First-principles data

According to WC, the (11-20) hexagonal Y2ScAlO6 surface (#187) (3.5 Å thick layer) has a calculated energy band gap of 3.8 eV.